Calculated properties

HSE12 run on RhNiZn₂ (No. 225) finished: calculated band gap E_g = 0.0 eV
HISS run on orthorhombic cesium lead bromide (No. 62), +1.6% strain applied along the [001] axis finished: calculated E_g^dir = 4.179 eV
DFT-r2SCAN run on SiGe9 (Cm) finished: mean atomic volume = 23 A^3/atom
revPBE0 run on KBa2SbO5 (Immm), on the lattice of KBa2BiO5 finished: calculated band gap E_g = 4.5 eV